{"compound": "CdH4P2O4", "space_group": "C2/c", "method": "r2SCAN+rVV10", "theoretical direct gap E_g^dir [eV]": 5.31}